Calculated properties

| compound | symmetry | system | functional | remark | result |
|---|---|---|---|---|---|
| amorphous phase of In-Ga-Zn-O with 1:2:1 cation stoichiometry | - | Zn atom (bonded to 4 O; 3.93 Å from the defect) at an O vacancy holding one H (charge -1; as H on metal; the missing O was bonded to 2 In and 1 Ga; nearest metals Zn at 1.6 Å, Ga at 1.7 Å, In at 2.3 Å, In at 2.5 Å and In at 3.7 Å) | r²SCAN | such values missed their lab check; a learned potential made the glass; metals trap two of the electrons, and in HSE06 such forms are almost never as stable as charge +1 | ⁶⁷Zn quadrupole coupling C_Q (eQV_zz/h) 17.9 MHz; ηQ 0.19 |
| amorphous GaZnO_x (Ga/Zn = 1/1) | - | O atom (bonded to 2 Ga and 1 Zn; 3.50 Å from the defect) at an O vacancy with one H 2.2 Å away (charge -1; as H on metal; the missing O was bonded to 1 Ga and 3 Zn; the metals nearest to the vacant site are Zn at 1.5 Å, Zn at 1.9 Å, Zn at 2.1 Å, Ga at 2.3 Å and Ga at 3.4 Å) | HSE06 on r²SCAN geometries | such values missed their lab check; a learned potential made the glass; the structure isn't a minimum in HSE06; metals trap two of the electrons | NQCC C_Q for ¹⁷O 6.03 MHz |
| wurtzite zinc oxide | #186 | point defect Si(O) | HSE | an unsure finite-size correction; the host's gap may be too narrow | transition level ε(4+/6+) measured from the VBM 0.50 eV; transition level ε(4+/6+) measured down from the CBM 2.04 eV |
| N interstitial at the Σ11 (113)/[1-10] symmetric tilt GB in NiSi2 (fluorite structure) | - | one segregated atom for every 0.72 nm² of boundary | RPBE | not checked against measurements; may depend strongly on the coverage; the cut leaves faces that lie above the crystal's plain ones | effect of solute on work of separation, per solute atom, Rice-Wang (positive = cohesion-enhancing, negative = embrittling), ground-state solute site on either fracture surface -0.58 eV |
| CH3CH2I adsorbed on Ir(111) precovered with 1.9 (MeCp) per nm² | - | 1.61 nm² cell | RPBE//rev-vdW-DF2 | the same calculation in rev-vdW-DF2 missed its lab check on clean surfaces; the clean surface's cell may differ in width | change in adsorption energy relative to the clean surface (positive = weaker binding) 0.39 eV |
| polar orthorhombic (Pca21) HfO2 with Lu on 6.25% of the cation sites and compensating vacancies on 1.56% of the O sites | - | (111) film, 0% biaxial strain, Hf30Lu2O63 SQS cell, homogeneous polarization switching via Pbcm with O crossing the cation planes | r²SCAN | not checked against measurements | energy barrier to polarisation reversal, ΔEb 181.1 meV per formula unit; end-point energy difference of the switching path (final minus initial) at fixed dopant arrangement 2.6 meV per formula unit; switched charge density along c divided by two (Ps) 68.3 μC cm⁻² |
| monoclinic hafnium oxide | #14 | point defect Rh(i), minimum-energy configuration at every charge state | HSE | the supercell may bias an open shell's anisotropy; not checked against measurements | CTL (+2/+1) referenced to the valence band edge, cell volume changed hydrostatically by -1.5% 2.214 eV; CTL (+2/+1) referenced to the valence band edge, cell volume changed hydrostatically by +1.5% 2.184 eV; ε(+2/+1) − E_VBM at -2% biaxial (001) strain 2.409 eV; ε(+2/+1) − E_VBM at +2% biaxial (001) strain 2.052 eV; Fermi level above EV at which the stable charge state changes between +2 and +1, at -1% strain under uniaxial stress along [100] 2.291 eV; Fermi level above EV at which the stable charge state changes between +2 and +1, at +1% strain under uniaxial stress along [100] 2.092 eV |
| initially bare Ru(10-10), after adsorbing 8.7 F per nm² | - | removal of one surface atom as RuF5(g), 0.92 nm² cell | rev-vdW-DF2//r²SCAN+rVV10 | not checked against measurements; an upper bound; its electronic state is in doubt; r2SCAN+rVV10's magnetism here may be an artefact | removal energy at the easiest site found, with any ligands taken from the surface 7.22 eV |
| α-cristobalite SiO2(101) surface with 4.9 single silanol groups per nm² | - | band of the antisymmetric C-H stretch of CH3 bonded to N (2 modes per cell) at the reacting site after the step O-HfCl3* + Me2NNH2 → O-HfCl2(NHNMe2)* + HCl (earlier: HfCl4 binds at O-H and loses Cl as HCl), lateral cell size 1.6 nm² | r²SCAN+rVV10 | the product may have lower forms | average length of the stretching bonds 1.089 Å; Cartesian interatomic force constant along the bond 31.0 eV/Å² |
| amorphous phase of In-Ga-Zn-O with 4:1:1 cation stoichiometry | - | H atom (of a hydroxyl; nearest O at 0.969 and 2.29 Å; its O has Zn at 2.06 Å (which has 4 O), In at 2.28 Å (6 O), In at 2.32 Å (5 O)) at interstitial H (charge -1; as a hydroxyl; nearest metals Zn at 2.4 Å, In at 2.6 Å, In at 2.7 Å, In at 3.0 Å and In at 3.3 Å) | HSE06 on r²SCAN geometries | such values missed their lab check, which had only other elements; a learned potential made the glass; metals trap two of the electrons, and in HSE06 such forms are almost never as stable as charge +1; includes a lasting rearrangement of the glass | electric quadrupole coupling constant C_Q of the ²H nucleus 0.294 MHz; ηQ 0.04 |
| amorphous InGaO_x (In/Ga = 1/2) | - | O atom (bonded to 1 In and 2 Ga; 3.69 Å from the defect) at interstitial H (charge +1; as a hydroxyl; nearest metals Ga at 2.6 Å, Ga at 2.6 Å, Ga at 2.7 Å, Ga at 3.1 Å and In at 3.3 Å) | r²SCAN | such values missed their lab check; a learned potential made the glass; includes a lasting rearrangement of the glass | NQCC C_Q for ¹⁷O 4.93 MHz; ηQ 0.21 |
| excess Ni atom in non-crystalline TiSi2O6 | - | averaged over the lowest-energy site in each cell | r²SCAN+rVV10 on r²SCAN geometries | not checked against measurements; a learned potential made the glass; charge or spin leaves the guest in some cells; an electronic state is unsure; inside a band | transition level ε(2+/3+) measured from the VBM -0.55 eV |
| amorphous InGaZnO4 with 6.9 OH per nm² | - | band of the O-H stretch of OH bonded to Ga (one mode per cell) at the reacting site after the step O-Si(SiCl3)Cl2* + H2O → O-Si(SiCl3)Cl(OH)* + HCl (earlier: Si2Cl6 binds at O-H and loses Cl as HCl; SiCl3 = trichlorosilyl), 1.2 nm² cell | r²SCAN+rVV10 | one small patch, and a learned potential made the glass; the product may have lower forms | average length of the stretching bonds 0.964 Å; Cartesian interatomic force constant along the bond 49.5 eV/Å² |
| zinc-blende indium phosphide | #216 | V(P)–Sn(In) complex, Q = +1, S = 1/2, point group ~Cs | r²SCAN on HSE06 geometries | this charge is never the stable one | net spin magnetization summed over all In sites 0.48 electrons; net spin magnetization summed over all P sites 0.41 electrons; net spin magnetization summed over all Sn sites 0.11 electrons |
| gaseous InClBr | - | name: bromochloroindium | binary-encounter-Bethe (BEB) theory on G0W0 levels//ωB97X-D3(BJ) | not checked against measurements | total electron ionization cross section at 70 eV 12.1 Å²; total electron ionization cross section at 100 eV 11.5 Å²; total electron ionization cross section at 200 eV 8.97 Å²; total electron ionization cross section at 500 eV 5.28 Å²; total electron ionization cross section at 1000 eV 3.22 Å² |
| gaseous BBr3(PMe3) | - | name: tribromo(trimethylphosphine)boron | binary-encounter-Bethe (BEB) theory on G0W0 levels//ωB97X-D3(BJ) | not checked against measurements | ⟨σ_ion v⟩ for Maxwellian electrons at kT_e = 2 eV 1.1e-15 m³/s; ⟨σ_ion v⟩ for Maxwellian electrons at kT_e = 3 eV 8.3e-15 m³/s; ⟨σ_ion v⟩ for Maxwellian electrons at kT_e = 5 eV 4.9e-14 m³/s; ⟨σ_ion v⟩ for Maxwellian electrons at kT_e = 10 eV 2.3e-13 m³/s |
| monoclinic ZrO2 | P21/c | Ge on Zr's site, neutral | r²SCAN | - | Ge off-site displacement Δr 0.23 Å |
| initially bare Ag(100), after adsorbing 24.1 F per nm² | - | 1.33 nm² cell | r²SCAN+rVV10 | a rebuilt layer, which a real surface needn't reach | avg. Bader partial charge prior to modification, surface Ag binding 4 added F 0.01 e; average Bader charge on surface Ag atoms with 4 added F, after surface modification 0.48 e; average backbond length to Ag before the modification for surface Ag bound to 4 of the added F (intact backbonds only) 2.882 Å; average length of the unbroken Ag–Ag back bonds after surface modification, for surface Ag atoms with 4 added F attached 2.944 Å |
| clean (2×2)-reconstructed InAs(111)B surface | - | reaction AsH3(g) → AsH2* + H* (dissociative adsorption) at two atoms of one trimer (bare As and bare As), 1.92 nm² slab cell | RPBE//r²SCAN+rVV10 | not checked against measurements | adsorption energy prior to reaction, negative for binding 0.18 eV |
| bilayer MoSSe at the midpoint between AbA/BcB and AbA/CaC stacking (bottom layer Se-Mo-S, top layer S-Mo-Se, read upward) | - | biaxial strain of +4%, stacking sequence read from the bottom up, capital letters denote anions | r²SCAN+rVV10 | not checked against measurements | total energy minus that of the AbA BcB stacking sequence 18.15 meV per unit cell; interlayer distance between facing atomic planes 3.121 Å |
| Ta2AlC | #194 | chlorine interstitial migration | PBEsol on rescaled r²SCAN geometries | not checked against measurements | classical (001) in-plane migration barrier (no ZPE) 2.17 eV; Em in the (001) plane (incl. r2SCAN ZPE) 2.15 eV |
| N2/Ni(111), clean surface | - | associative (non-dissociative) adsorption at 1.20 nm⁻² | rev-vdW-DF2 | the same calculation in r2SCAN+rVV10 missed its lab check | adsorption energy (negative if bound) -0.53 eV |
| individual Rh atom on the (100) surface of Pd | - | - | transition-state theory on r²SCAN+rVV10 with PBEsol's prefactor | this method missed its lab check on barriers; the slab's magnetism may be an artefact | per-path rate constant for hopping in the lowest-barrier direction at 25 °C 1.3e-05 s⁻¹; per-path rate constant for hopping in the lowest-barrier direction at 100 °C 0.040 s⁻¹; per-path rate constant for hopping in the lowest-barrier direction at 250 °C 390 s⁻¹; per-path rate constant for hopping in the lowest-barrier direction at 400 °C 63000 s⁻¹ |
| amorphous In-Ga-Zn oxide (In:Ga:Zn = 1:4:1) | - | O atom (bonded to 1 In, 2 Ga and 1 Zn at 1.88 to 2.19 Å), defect-free, quenched sample 7 | LAK on r²SCAN geometries | such values missed their lab check; a learned potential made the glass | NQCC C_Q for ¹⁷O -2.84 MHz |